Within PET-OMat-S (machine-learned potential), Al1 Ga1 In2 P4 in No. 8 (-3.6% isotropic strain within the (100) plane) is found to have a strain energy of 30.00 meV/atom and a direction-averaged in-plane stress σip (positive for tension) of -5.918 GPa.
Al2 As3 In3 P2 in No. 160 was studied in HSE06, where its volume per atom equals 25 Å³ per atom.
Within PBEsol, Al1 Sc1 Te3 in No. 11 is found to have a Voigt–Reuss–Hill shear modulus of 11.68 GPa, a Young's modulus E in the Hill approximation of 30.16 GPa, a Poisson's ratio (Voigt–Reuss–Hill average) of 0.291, a polycrystalline longitudinal sound velocity of 2.880 km s⁻¹ and a polycrystalline transverse sound velocity of 1.563 km s⁻¹.
Ag1 Cu1 Hg1 S4 Sn1 in No. 82 was studied in r²SCAN+D3(BJ)-ATM, where its volume per atom equals 23 Å³ per atom.
Cu2 La1 Mg1 Zn2 in No. 164 (in the MgLaAu₂Zn₂ lattice) was studied in SevenNet-0 (machine-learned potential), where its lowest zone-center optical phonon frequency (negative if imaginary) equals 54.24 cm^-1.
Within MACE-MPA-0 (machine-learned potential), Al7 As3 In1 N5 in No. 6 is found to have a B0 of 118 GPa.
Within r2SCAN, BaHfAs2O8 in C2/m (on the lattice of BaHfP2O8) is found to have an average nearest-neighbor distance of 1.788 Å and an average As-site bond length (4 nearest neighbors) of 1.674 Å.
Within MACE-MPA-0 (machine-learned potential), Rh2O3(II)-type Ga₂O₃ (+1% isotropic strain within the (010) plane) is found to have a lowest zone-center optical phonon frequency (negative if imaginary) of 127.3 cm^-1.
Within LDA (VWN), Co6 Lu1 Sc1 Ti4 in No. 139 (P = 7.5 GPa) is found to have a total magnetic moment per atom of 0.0 μB/atom.
ordered CaBr₃.₅Cl₀.₅ in No. 1 was studied in optB88-vdW (remark: doubtful), where its electron effective mass equals 0.72 m0.
2H-AuAlO₂ in No. 194 (in the InAlO₂ lattice) was studied in PBEsol, where its computed Eg^dir equals 1.488 eV.
Within HSE06, Ag2 Se3 Si1 in No. 15 is found to have a crystal density of 5.223 g/cc, an average nearest-neighbor distance of 2.388 Å, a lattice parameter along the a axis of 11.85 Å, a cell length b of 7.663 Å, a unit-cell parameter c of 6.769 Å and a β (conventional cell) of 96.21 degrees.
In2 N1 Ti6 in No. 123 was studied in MS-B86bl, where its N(E) within ~0.2 eV of EF equals 1.154 states/eV per atom.
Within r2SCAN, As3 Cu1 O8 in No. 12 (remark: doubtful: the gap is so narrow that the bands may be crossed or inverted) is found to have a computed Eg of 0.1 eV.
NbRh2 in Fd-3m was studied in MACE-MPA-0 (machine-learned potential), where its polycrystalline longitudinal sound velocity equals 5.544 km s⁻¹, its polycrystalline transverse sound velocity equals 2.882 km s⁻¹ and its θD from elastic constants equals 384.4 K.
Within LDA, InBiTe2 in R3m is found to have a volume per atom of 32 Å³ per atom.
Within DD-RSH-CAM+SOC, Cu3 In1 O6 Y2 in No. 12 (P = 12 GPa) is found to have a computed Eg of 4.3 eV.
Within r2SCAN, Ag2 Ca1 Ge2 in No. 139 (in the CaNi₂Ge₂ lattice) is found to have a ρab (phonon-limited, 300 K) of 7.558 uOhm cm, a phonon-limited resistivity along the c axis at 300 K of 5.204 uOhm cm, a λep of 0.213 and a conduction-electron mean free path at 300 K of 21.34 nm.
As3 Ga1 In3 Sb1 in No. 6 (uniaxial strain ∥ [001]: -1.5%) was studied in PBEsol, where its volume per atom equals 28 Å³ per atom.
Ga3 Ni1 Zr2 in No. 166 was studied in optPBE-vdW, where its volume per atom equals 17 Å³ per atom.
Within r2SCAN, As1 Ca4 Cs1 P2 in No. 123 is found to have an electron effective mass of 0.56 m0.
cubic ZnTe was studied in DD-r²SCANH, where its computed Eg equals 2.5 eV. Experimentally, it has a band gap of 2.2 eV (sphalerite).
Ga3 Ir2 in No. 164 was studied in PBEsol, where its B0 equals 185 GPa.
Within HSE03, TiCuAl6 in Fm-3m is found to have a lowest zone-center optical phonon frequency (negative if imaginary) of 72.18 cm^-1.